First-principles data

Hf replacing Nb (next to 1 C and 5 N) in ZrNbCN [P4mm] (25% Hf) was studied in r2SCAN meta-GGA, where its DOS near E_F (about ±0.4 eV) equals 0.320 states/eV per atom. Within DFT (PBEsol), a (110)-oriented surface of Ba5Mg [P4/mmm] (12.3 Å film) is found to have a calculated bandgap of 0.0 eV. CsKNaI3 [C2/m] was studied in SOGGA (remark: doubtful: it includes the strain energy of another functional's geometry), where its formation energy per atom equals -1.5 eV atom⁻¹. Within PET-OMAD-S (machine-learned potential), Nb2CN [P3m1] is found to have an atomic volume of 11 Å³/atom. PdAgZnIn [F-43m] was studied in GAM, where its atomic volume equals 18 Å³/atom. Within PBEsol+DMFT, the (100) surface of Hf4NbC5 [I4/m] (3.6 Å film) is found to have a max. long-lived d moment (PM state) of 0.810 Bohr magnetons and a maximum equal-time d-shell moment of 1.743 Bohr magnetons. In replacing Sn (site 5 of 6) in Sn3Ge3Si [Cm] (1 in 18) was studied in r2SCAN+SOC (remark: doubtful: it includes the strain energy of another functional's geometry), where its substitution energy equals 0.0 eV. Within HSE06 hybrid DFT, Pd replacing P (site 4 of 4) in β-ZnP2 (3.12% Pd) (remark: doubtful: a missing or small moment may come from starting with too little spin, or none) is found to have a calculated energy gap between occupied and unoccupied states of 0.000 eV. Within mBEEF, RbKMg2BiSb [Imm2] is found to have a m_e* of 0.14 mₑ. A neutral Au-on-Te antisite in Au2AgAlTe4 [I-42m] (32-atom cell, from the pure elements) was studied in MACE-MPA-0 (machine-learned potential), where its defect formation energy equals 1.0 eV. Rh replacing Ru in FeSi-type RuSi (1 in 16) was studied in r2SCAN meta-GGA, where its substitution energy equals 0.0 eV. Within DFT (PBEsol), RbBaBr3 [Pmmn] is found to have a formation energy per atom of -2.2 eV atom⁻¹. Within HSE12, SrBi2S6 [P-31m] is found to have a calculated bandgap of 1.0 eV. A (100)-oriented surface of PdAg3 [Pmmn] (9.3 Å film) was studied in BLYP, where its DOS near E_F (about ±0.2 eV) equals 0.319 states/eV per atom. Zr2W2C3 [R-3m] was studied in N12, where its DOS near E_F (about ±0.4 eV) equals 0.324 states/eV per atom. A (100)-oriented surface of HfTi2C [Cmmm] (6.9 Å film) was studied in r2SCAN+SOC, where its workfunction equals 4.1 eV.